Calculated properties

r2SCAN on r2SCAN+rVV10 geometries run on slab model of the tetragonal HfO₂ (101) surface (P42/nmc, free-standing, 6 cation layers), indexed on a 3.6 × 3.6 × 5.2 Å cell, 1×2 cell, bare (remark: not checked against measurements) finished: energy of the crystal that it was cut from relative to the bulk monoclinic (P21/c) phase = 147.5 meV per cation